* AgInI2, isolated sheet, uniaxial strain of +1.6% parallel to the shortest primitive vector: HSE06@PBE calculated smallest direct gap 2.910 eV
* Al6P5As (No. 25): HSE06@PBE calculated smallest direct gap 2.141 eV
* ordered Ge1.5Si1.5N4 (No. 44): LDA calculated smallest direct gap 2.143 eV
* Mg2ScTaO6 (No. 123): rev-vdW-DF2 calculated smallest direct gap 1.710 eV
* quartz-type BeF2 (No. 152): GW (G₀W₀@PBE) calculated smallest direct gap 12.95 eV
* ordered PbS0.2Se0.4Te0.4 (No. 160), biaxial ε∥ = +2.4%, (0001) plane: HSE06 calculated smallest direct gap 0.896 eV
* geikielite (MgTiO3): LDA calculated smallest direct gap 3.668 eV; vs experiment: band gap 3.7 eV (298 K)
* WCl6 (No. 229), (001) plane strained biaxially by +1%, remaining dimensions unchanged: GLLB-SC calculated smallest direct gap 3.398 eV
* GeBi2Te4, isolated sheet, uniaxial strain of -1% parallel to the shortest primitive vector: PBE0@PBE calculated smallest direct gap 1.512 eV
* SnSiO4 (C2): HSE06@PBE calculated smallest direct gap 4.955 eV
* MgZn4S5 (R3m), -1.2% uniaxial strain along [11-20]: PBEsol calculated smallest direct gap 2.147 eV
* GaAl2As3 (No. 156), in the GaAl2P3 lattice: HSE06@PBE calculated smallest direct gap 2.648 eV